First-principles data

[PET-MAD-S 1.6 (machine-learned potential)] InSe in I4/mmm (remark: doubtful: it includes the strain energy of another functional's geometry): ΔE relative to R3m = 73.80 meV atom⁻¹